DFT results

compound, space group, case, method, remark, result
gas-phase dissociation SiCl2(NHtBu) → SiCl(NHtBu) + Cl, -, -, PBE0-D3(BJ)//ωB97X-D3(BJ), not checked against measurements, bond dissociation energy at 0 K 2.85 eV
"thermal ALD of TiAl on Al-terminated γ-TiAl(110) from TiCpCl3, then AlI3, then H2", -, "doses: 10 Pa for 2 s then 100 Pa for 10 s then 100 Pa for 10 s, with 5 s purges", a mean-field microkinetic model on RPBE//rev-vdW-DF2 (worse than guessing on published processes), "this model missed its lab check; the model has no sink for the precursor's carbon, so any that stays limits growth; saturation is unsure, as dense layers rebuild the surface; no growth of TiAl, with solid TiC favoured; that may be false, as this functional puts deposition too far uphill; not yet steady", net growth per cycle (GPC) of Al at 200 °C -0.027 atoms/nm²; net growth per cycle (GPC) of Ti at 200 °C -0.028 atoms/nm²
aqueous half-reaction [Sn(OH)(H2O)5]³⁺ + 2 e⁻ ⇌ [Sn(OH)(H2O)3]⁺ + 2 H2O, -, -, DLPNO-CCSD(T)/CBS//B3LYP-D4 plus ωB97M-V/SMD solvation with no outer waters and a literature proton hydration energy, the same calculation in ωB97M-V/SMD missed its lab check; the method's mean absolute error on like measurements is 0.29 V, E°_red (vs. SHE) 0.92 V
borophosphosilicate glass with three B and two P to 14 Si (modelled as Si28B6P4O75), -, "one Ne atom, at one cell's lowest site, centred 2.92 Å from the nearest atom of the undisturbed glass, closest contact Ne to O 2.93 Å", rev-vdW-DF2 on r²SCAN+rVV10 geometries, not checked against measurements; the glass is a bond-switching model, "gas insertion energy E_ins (w.r.t. the free gas, negative for binding) -0.11 eV"
diamond cubic Si, Fd-3m, "interstitial Cr, charge +1, 5 unpaired electrons, no free-carrier scattering, 1e20 defects/cm³", r²SCAN + T-matrix and Boltzmann transport, this method missed its lab check on dopants that give free carriers; leaves out scattering by the defect's spin or reorientation, κ_lat at 300 K with defect-induced IFC changes alone (defect mass set to zero) 138 W m-1 K-1
sigma-5 (210)[001] symmetric tilt grain boundary in fcc Rh with Ti impurity, -, one solute atom per 0.81 nm², r²SCAN, only its sign was checked against measurements; the host has moments that may be an artifact, "Rice-Wang change in work of separation per solute atom, solute at its most stable site on either fracture surface (negative if embrittling) -0.22 eV; change in ideal work of separation per area, solute in its most stable free-surface site on either side -0.04 J/m2"
an adlayer of SiCl on Si-terminated hexagonal MoSi2(10-11), -, 1.07 nm² cell, optB88-vdW//rev-vdW-DF2, not checked against measurements, "mean formation energy per adsorbate at 0.9 per nm², referenced to SiH4(g), HCl(g) and H2(g) -1.61 eV; mean formation energy per adsorbate at 1.9 per nm², referenced to SiH4(g), HCl(g) and H2(g) -1.63 eV; mean formation energy per adsorbate at 2.8 per nm², referenced to SiH4(g), HCl(g) and H2(g) -1.64 eV; mean formation energy per adsorbate at 3.7 per nm², referenced to SiH4(g), HCl(g) and H2(g) -1.50 eV; mean formation energy per adsorbate at 4.7 per nm², referenced to SiH4(g), HCl(g) and H2(g) -1.44 eV; mean formation energy per adsorbate at 5.6 per nm², referenced to SiH4(g), HCl(g) and H2(g) -1.39 eV"
boron-doped wurtzite AlN (20.8% of cation sites), -, "stress-free, one quasi-random Al38B10N48 cell, uniform polarization reversal through the layered hexagonal structure", r²SCAN+rVV10, not checked against measurements, energy barrier for polarization reversal 319.4 meV per formula unit; E_reversed − E_initial (dopants fixed in place) 0.8 meV per formula unit
m-phase HfO2 (P21/c) with a cerium content of 9.38% of all cations, -, "stress-free, one quasi-random Hf29Ce3O64 cell", HSE06, not checked against measurements, one third of the trace of the optical dielectric tensor 4.36
"H_i defect in amorphous In-Ga-Zn oxide, cation ratio In:Ga:Zn = 1:4:1", -, mean over sites, HSE06 (relaxed in HSE06), a learned potential made the glass; not checked against measurements, "minimum single-hop proton migration barrier to another O, q = +1 0.69 eV"
"W(110)-(2×1)-O (0.5 ML, threefold hollow sites)", -, "reaction aniline → C6H6N* + H* (by C-H scission, on the surface's metal atoms), 1.13 nm² cell", rev-vdW-DF2//r²SCAN+rVV10, not checked against measurements, "reaction energy with the products still adsorbed, referenced to the separated reactants -0.59 eV"
L12 NbZn3, Pm-3m, -, r²SCAN+rVV10//rev-vdW-DF2, not checked against measurements, ΔfH at T = 298 K within the harmonic approximation -0.208 eV atom⁻¹